| compound | system | method | remark | preferred charge state in the p-type limit (Fermi level at the GaN VBM) [e] | thermodynamically stable charge state at EF = E_CBM in GaN [e] |
|---|---|---|---|---|---|
| N dangling bond (two Si back-bonds) carrying added F in the interface region of Si3N4 on polar GaN | Si3N4/GaN interface #2 (N-polar, (000-1)), 1.8 Å on the amorphous Si3N4 side | HSE06 hybrid DFT | one site in one model; shallow levels aren't counted; a lower structure may be missing; the passivant doesn't stay bonded at the defect; the defect moves or rebonds away from this site; the carrier is trapped on other atoms nearby | 1 | -2 |
| (V_O + N) near the interface of GaN(0001) with overlying Al2O3 | Al2O3/GaN interface #1 (Ga-polar, (0001)), 0.8 Å on the amorphous Al2O3 side | HISS | one site in one model; shallow levels aren't counted | 1 | -1 |
| Ga dangling bond with three N back-bonds plus an added Cl atom near the interface between SiO2 and the polar faces of GaN | depth 0.6 Å in the GaN, Ga-polar (0001) face against SiO2, interface 1 | TASK | one site in one model; shallow levels aren't counted; a lower structure may be missing; the passivant doesn't stay bonded at the defect; the defect moves or rebonds away from this site | 0.00 | -1 |